We ran HSE06 + SOC on the interface of In$_{0.1875}$Al$_{0.5625}$Ga$_{0.25}$N with AlGaN (18.75% Al) grown on GaN(0001) (remark: this method failed a lab check: barrier for holes) and found that its hole barrier from the first layer into the second is -0.0358 eV.
We ran HSE06 + SOC on In0.0625Al0.9375As/Zn0.9375Mg0.0625Se on GaAs(110) and found that its hole barrier from the first layer into the second is 0.656 eV, its theoretical first layer's gap is 1.90 eV and its theoretical second layer's gap is 2.37 eV.